Simulation summary

EuTiO$_4$H (C2/m) / the free ion's multiplets / free f ion's effective moment at 300 K: 3.1 μB
Eu$_2$O$_2$S (P$\bar{3}$m1) / the free ion's multiplets / free f ion's effective moment at 300 K: 3.1 μB
YbSbO$_4$ (I4$_1$md) / the free ion's multiplets / free f ion's effective moment at 300 K: 4.5 μB
Hf$_2$EuNaO$_6$ (Cmmm) / the free ion's multiplets / free f ion's effective moment at 300 K: 3.1 μB
Sm3SnN (Pm-3m) / the free ion's multiplets / free f ion's effective moment at 300 K: 1.6 μB
N$_2$NbU (No. 166) / the free ion's multiplets / free f ion's effective moment at 300 K: 3.7 μB
plutonium(III) oxide (P$\bar{3}$m1) / the free ion's multiplets / free f ion's effective moment at 300 K: 1.4 μB
Eu$_{2}$CoRhN$_{2}$ (Pmmm) / the free ion's multiplets / free f ion's effective moment at 300 K: 3.1 μB
Fe$_4$YbGe$_2$ (P4$_2$/mnm) / the free ion's multiplets / free f ion's effective moment at 300 K: 4.5 μB
K2EuIO6 (Fm-3m) / the free ion's multiplets / free f ion's effective moment at 300 K: 3.1 μB
USbS (P4/nmm) / the free ion's multiplets / free f ion's effective moment at 300 K: 3.8 μB
U$_4$CN$_3$ (Pm$\bar{3}$m) / the free ion's multiplets / free f ion's effective moment at 300 K: 3.7 μB
EuLiO$_2$ (P2$_1$/c) / the free ion's multiplets / free f ion's effective moment at 300 K: 3.1 μB
CeNaCs$_2$Br$_6$ double perovskite / the free ion's multiplets / free f ion's effective moment at 300 K: 2.6 μB
YbAs$_2$O$_4$Cl (P2$_1$/c) / the free ion's multiplets / free f ion's effective moment at 300 K: 4.5 μB
Rh$_2$GdGeSi (I4mm) / the free ion's multiplets / free f ion's effective moment at 300 K: 7.9 μB
Al$_2$Be$_3$EuO$_7$ (R3m) / the free ion's multiplets / free f ion's effective moment at 300 K: 7.9 μB
Eu2O3 (C2/m) / the free ion's multiplets / free f ion's effective moment at 300 K: 3.1 μB
Ru$_2$USi$_2$ (I4/mmm) / the free ion's multiplets / free f ion's effective moment at 300 K: 3.7 μB
NpSe$_3$ (Pm$\bar{3}$n) / the free ion's multiplets / free f ion's effective moment at 300 K: 2.9 μB
U$_7$As$_2$N$_{10}$ (P$\bar{3}$m1) / the free ion's multiplets / free f ion's effective moment at 300 K: 3.7 μB
europium(II) sulfate (I4$_1$/a) / the free ion's multiplets / free f ion's effective moment at 300 K: 7.9 μB
europium oxybromide (P4/nmm) / the free ion's multiplets / free f ion's effective moment at 300 K: 3.1 μB
Sn$_2$ZnSm (P4/nmm) / the free ion's multiplets / free f ion's effective moment at 300 K: 1.6 μB